Simulation summary

| Formula | Space group | System | Method | Remark | E$_{ads}$ per O atom (vs. ½ O$_2$, negative = exothermic, ZPE excluded) [eV] |
|---|---|---|---|---|---|
| hexagonal Ru | P6$_3$/mmc | freestanding 1.71-nm-thick (0001)-oriented thin film, 8-atomic-layer slab, ordered O adsorption on the top side at a coverage of 7.9 × 10¹⁴ atoms/cm² | PBEsol on rescaled r²SCAN geometries | not checked against measurements | -2.91 |